First-principles data

gaseous AlMePh, name: methyl(phenyl)aluminium by binary-encounter-Bethe (BEB) theory on G0W0 levels//ωB97X-D3(BJ) (remark: not checked against measurements) → electron-impact ionization rate constant (Maxwellian EEDF, T_e = 2 eV) 1.2e-15 m³/s, electron-impact ionization rate constant (Maxwellian EEDF, T_e = 3 eV) 7.2e-15 m³/s, electron-impact ionization rate constant (Maxwellian EEDF, T_e = 5 eV) 3.8e-14 m³/s, electron-impact ionization rate constant (Maxwellian EEDF, T_e = 10 eV) 1.7e-13 m³/s
HfO2 (Pca21), C on O's site next to Sc on Hf's site, charge +2, at a 3-fold site of O, C1 symmetry, local vibrational mode: the highest of 2 by HSE06 at r²SCAN's lattice (remark: its lab check passed, but had no case like this) → mode frequency (harmonic) 1119 1/cm